Simulation summary

rev-vdW-DF2//r2SCAN+rVV10 gives trimethyl(pyrrolidino)silane adsorbed on dried amorphous SiO2, with strained, exposed Si and 1.4 free OH per nm² (molecular adsorbate, areal density 0.69 nm⁻²) (remark: the same calculation in r2SCAN+rVV10 missed its lab check; one small patch, and a learned potential made the glass; the surface is metastable, as it has a lower form) an adsorption energy E$_{ads}$ (negative = exothermic) of -1.75 eV.

rev-vdW-DF2//r2SCAN+rVV10 predicts that SiH2I2 adsorbed on Ge(100)-(2×1), with one H on each dimer atom (coverage 0.78 per nm², intact) (remark: not checked against measurements) has an adsorption energy E$_{ads}$ (negative = exothermic) of -0.37 eV.

RPBE//rev-vdW-DF2 gives Cl adatom on Ir(111) precovered with 7.8 CO per nm² (periodic surface cell of 1.03 square nanometres) (remark: the same calculation in rev-vdW-DF2 missed its lab check on clean surfaces; the layer rearranges into a higher form than its reference, and a lower one may exist) an E$_{ads}$ (negative if bound) of -2.01 eV and a change in adsorption energy relative to the clean surface (positive = weaker binding) of 0.56 eV.

rev-vdW-DF2 gives the BH$_{2}$N(C(CH$_{3}$)(NCH$_{3}$))(CH$_{3}$) adsorbate on the Ni(111) slab (remark: this method missed its lab check) an E$_{ads}$ (negative if bound) of -2.34 eV and a formation energy referenced to gas-phase BH$_{3}$, NH$_{3}$, CH$_{4}$ and H$_{2}$ of 0.76 eV.

RPA+rSE@PBEsol//r2SCAN+rVV10 gives HNMe2 adsorbed on bare monoclinic ZrO2(-111) (molecular adsorbate, areal density 0.75 nm⁻²) (remark: not checked against measurements) an adsorption energy E$_{ads}$ (negative = exothermic) of -1.62 eV.

RPBE//rev-vdW-DF2 gives SiH$_{3}$OCH(CH$_{2}$N(CH$_{3}$)$_{2}$)(CH$_{3}$) on NiSi(111) with mixed Ni–Si termination (remark: the same calculation in rev-vdW-DF2 missed its lab check; some starts fell apart, so it may be short-lived) an E$_{ads}$ (negative if bound) of 0.36 eV and a formation energy referenced to gas-phase CH$_{4}$, NH$_{3}$, H$_{2}$O, SiH$_{4}$ and H$_{2}$ of 5.62 eV.

r2SCAN+rVV10 predicts that SiH3(NEt2) adsorbed on hydroxylated anatase TiO2(001), with 4.7 terminal OH per nm² (molecular adsorbate, areal density 0.78 nm⁻²) (remark: not checked against measurements; the real surface's reconstruction is left out; at best metastable, as a reacted form is lower in r2SCAN+rVV10) has an adsorption energy E$_{ads}$ (negative = exothermic) of -0.94 eV.

rev-vdW-DF2//r2SCAN+rVV10 predicts that Ta(OMe)5 adsorbed on hydroxylated α-Al2O3(0001), with 15.3 bridging OH per nm² (molecular adsorbate, areal density 0.73 nm⁻²) (remark: not checked against measurements; counts from the monomer, though the vapour can be largely dimers) has an adsorption energy E$_{ads}$ (negative = exothermic) of -1.61 eV.

HSE06-D3//r2SCAN+rVV10 gives SF$_{4}$ on 1 ML H-capped Si(111) (one H atop each top Si) (molecular adsorbate, areal density 0.87 nm⁻²) (remark: not checked against measurements) an adsorption energy E$_{ads}$ (negative = exothermic) of -0.22 eV.

rev-vdW-DF2 gives octafluorocyclobutane adsorbed on bare TiN(100) (molecular adsorbate, areal density 0.86 nm⁻²) (remark: the same calculation in r2SCAN+rVV10 missed its lab check; at best metastable, as a reacted form is lower in r2SCAN+rVV10) an adsorption energy E$_{ads}$ (negative = exothermic) of -0.34 eV.

HSE06-D3//r2SCAN+rVV10 gives acetic acid adsorbed on amorphous HfO2 with 6.7 OH per nm² (molecular adsorbate, areal density 0.84 nm⁻²) (remark: not checked against measurements; one small patch, and a learned potential made the glass) an adsorption energy E$_{ads}$ (negative = exothermic) of -1.31 eV.

r2SCAN+rVV10//rev-vdW-DF2 predicts that SiI3OCH(CH3)2 adsorbed on Si/Ti-terminated C54-TiSi2(131) (axes a < b < c) (remark: the same calculation in rev-vdW-DF2 missed its lab check; an adsorbate has partly split; some starts fell apart, so it may be short-lived) has an E$_{ads}$ (negative if bound) of -2.80 eV and a formation energy referenced to gas-phase CH$_{4}$, H$_{2}$O, SiH$_{4}$, HI and H$_{2}$ of -3.53 eV.